Simulation summary

With AM05, we obtain for CHf2O [R3m] a near-Fermi-level density of states (DOS, window half-width ≈ 0.2 eV) of 0.341 states/eV per atom.

Calculations on C15 Al2Y with PBE+SOC yield a near-Fermi-level density of states (DOS, window half-width ≈ 0.2 eV) of 0.588 states/eV per atom.

With r2SCAN+D3(BJ)-ATM, we obtain for Al2Sn [Fm-3m] (lattice parameters set to Mg2Sn values) (remark: doubtful) a near-Fermi-level density of states (DOS, window half-width ≈ 0.2 eV) of 0.228 states/eV per atom.

With PBE, we obtain for AsSiW [P4/nmm] a near-Fermi-level density of states (DOS, window half-width ≈ 0.2 eV) of 0.522 states/eV per atom.